DFT results

Crystal & Space group & System & Functional & Remark & Activation energy for oxygen migration by the vacancy mechanism along the most favourable path [eV] \\
\hline
RaBaWO$_{5}$ & Pnma & ion: O, by: vacancy, directions: 1 & r2SCAN (on a learned potential's structures, which DFT didn't relax again where its forces were small, with any size correction from that potential's own relaxations) & - & 0.03 \\
Na2AgSbO4 & P2/c & ion: O, by: vacancy, directions: 1 & PBEsol (on a learned potential's structures, which DFT didn't relax again where its forces were small, with any size correction from that potential's own relaxations) & - & 0.75 \\
MgZn$_{5}$Ti$_{12}$O$_{30}$ & Pm & ion: O, by: vacancy, directions: 1 & r2SCAN (on a learned potential's structures, which DFT didn't relax again where its forces were small, with any size correction from that potential's own relaxations) & here with no correction for the supercell's size & 0.14 \\
Ba$_{3}$Cu$_{3}$Sc$_{4}$O$_{12}$ & I4/mcm & - & r2SCAN+U (on a learned potential's structures, which DFT didn't relax again where its forces were small, with any size correction from that potential's own relaxations) & here with no correction for the supercell's size & 1.05 \\